According to DFT (r2SCAN), ZrTi3Si3Ge in Pm has a shortest Si–neighbor distance in the first coordination shell of 2.392 Å and a largest Si–ligand distance in the first coordination shell of 2.918 Å.